Simulation summary

At the GGA-PBE level, the (010) GaAl2Sb3 surface [No. 8] (6.5-Å-thick slab) (remark: doubtful: it includes the strain energy of another functional's geometry) shows a specific surface energy of 0.52 J m-2.

At the rigid-ion Morse (force field) level, the (100) surface of Mg3Zn2O5 [C2/m] (4.3 Å film) shows a specific surface energy of 2.91 J m-2.